[PBEsol+U] CaSb2TiS6 (R3): effective mass of electrons = 1.46 m₀
[TPSS] SrCaTiZrO6 (F-43m): effective mass of electrons = 0.61 m₀
[PW91] copper lead oxide (Cu2PbO2) (C2/c), sheared by +1.12% between the [001] and [010] axes: effective mass of electrons = 0.40 m₀
[SCAN] cadmium zinc sulfide (CdZn4S5) (R3m): effective mass of electrons = 0.19 m₀
[DFT-PBE] yttrium thallium zinc phosphide (Y3TlZnP4) (P-43m), +0.8% uniaxial deformation along [111]: effective mass of electrons = 0.67 m₀
[DFT-PBE] BaCaTiSnO6 (I-4): effective mass of electrons = 0.72 m₀
[GFN1-xTB (tight binding)] rutile TiO2 (P42/mnm), -2% biaxial strain in the (001) plane: effective mass of electrons = 1.08 m₀ [measured: unstrained TiO2 (anatase, I41/amd): electron mass = 1 m_e (single crystal)]
[DFT (LDA)] Mg2ZnO3 (P-3m1), +1% biaxial strain in the (0001) plane: effective mass of electrons = 0.32 m₀